Computed values

According to r2SCAN, B19 TiAu martensite has a formation energy per atom of -0.5 eV/atom.

According to HSE06, InSn in P4/nmm (2 + 2 superlattice) has a calculated bandgap of 0.0 eV. When InSn (phase not stated) is measured, the band gap is 0 eV (a metal, no gap).

According to HSE12s, Y2Ir2AlGa2 in Cm has a calculated bandgap of 0.0 eV.

According to r2SCAN, CaPbCu₄O₆ in Pmm2 (1 + 1 superlattice) has a formation energy per atom of -1.2 eV/atom.

According to RPA@r2SCAN, indium orthoniobate (InNbO₄) in P2₁2₁2 has a formation energy per atom of -2.3 eV/atom.

According to PET-OMat-S (machine-learned potential), LiSmTeSe in R3m (1 + 1 superlattice) has a volume of 27 Å³/atom.

According to LDA, TiMoS2TeSe in P3m1 (1 + 1 superlattice) has a density of states within about 0.4 eV of the Fermi energy of 0.354 states/eV per atom.

According to PBEsol+DMFT, NbTaAl in P6₃/mmc has a largest long-lived d-shell local moment in the paramagnetic state of 0.109 μ_B, a maximum equal-time d-shell moment of 1.749 μ_B and a quasiparticle mass renormalization of 1.053.

At the HSE06 level, rock-salt strontium monoxide in Fm3̄m shows a direction-averaged hole mass mh (harmonic mean) of 0.848 mₑ.

At the PBEsol level, ordered AmOBr₀.₅Cl₀.₅ in P2₁/m (2 + 2 superlattice) (remark: doubtful) shows a density of states within about 0.4 eV of the Fermi energy of 1.431 states/eV per atom and a spin polarization around the Fermi energy of 100 %.

At the MACE-MPA-0 (machine-learned potential) level, Ca4CdPb2 in R-3m shows an arithmetic mean of the Voigt and Reuss shear moduli of 18.89 GPa, a VRH Young's modulus of 46.29 GPa, a c11 of 54.33 GPa, a c12 of 17.09 GPa, a c13 of 13.55 GPa and a c33 of 55.64 GPa.

According to MS-PBEl, Ba₂Ag₂In in Immm has a density of states within about 0.4 eV of the Fermi energy of 0.612 states/eV per atom.

At the WC level, Ti4Fe2IrRh in P4/mmm (1 + 1 superlattice) shows a formation energy per atom of -0.6 eV/atom.

According to r2SCAN, Hf₂ZrScNb₄ in Cmm2 (1 + 1 superlattice) has a formation energy per atom of 0.1 eV/atom.

At the PBEsol level, V₄MnCrAl₂ in Pmmm (2 + 2 superlattice) shows a density of states within about 0.4 eV of the Fermi energy of 1.055 states/eV per atom.

At the r2SCAN+rVV10 level, ordered Hf₀.₅Zr₀.₅NiGe₂ in P4mm shows a volume of 16 Å³/atom.